Simulation summary

When MnNb₄N₅ in Cm, monoclinic is calculated with DFT (r2SCAN), the maximum on-site magnetic moment is 3.36 μ_B, the μ0M is 0.00 T, the abs(P(EF)) is 0.0 % and the energy advantage of parallel spin alignment over the best alternative arrangement is -69 meV per magnetic atom.
When huntite-type LaFe₃(BO₃)₄ is calculated with DFT-PBE, the magnetization M is 0.00 Bohr magnetons per atom.
When Ag₂PbSiS₄ in I4̄2m, tetragonal is calculated with r2SCAN+rVV10, the ΔHf is -0.53 eV atom⁻¹.
We ran r2SCAN+U on Ni₁₀Si₃O₁₆ in R3̄m, rhombohedral and found that its bulk modulus B is 208 GPa.
We ran DFT (r2SCAN) on LaRu2Ge2 in I4/mmm and found that its bulk modulus B is 124 GPa.
When ThCrSi in P4/nmm is calculated with DFT-PBE, the volume per atom is 20.3 Å³ per atom.
We ran r2SCAN+U on NaMn₄O₈ in P4₂/m, tetragonal (remark: the magnetic order is undecided) and found that its maximum on-site magnetic moment is 3.26 μ_B, its μ0M is 0.00 T and its energy advantage of parallel spin alignment over the best alternative arrangement is -20 meV per magnetic atom.
When Cs₂MnF₄ in I4/mmm, tetragonal is calculated with r2SCAN+U, the D_calc is 4.77 g/cm³ and the energy above the convex hull of competing phases is -14 meV/atom.
When scheelite-type TlTcO₄ is calculated with DD-r2SCANH with spin-orbit coupling, the difference between the lowest direct and fundamental band gaps (E_dir − Eg) in DD-r2SCANH is 0.08 eV.
We ran an optimally tuned hybrid (PBE-based) on Sr₂Sn(OH)₈ in P2₁/c, monoclinic and found that its tuned SR EXX fraction is 35.5 % and its position variance ⟨r²⟩ − ⟨r⟩² of the tuning Wannier function is 1.00 Å².
When Ti3B8P6 in P-3m1 is calculated with DFT-PBE, the ΔHf is -0.59 eV atom⁻¹.
We ran hybrid DFT (HSE06) on CsCd₂Zn₂Sb₃ in P6₃/mmc, hexagonal and found that its computed minimum vertical gap between the valence and conduction bands is 0.67 eV.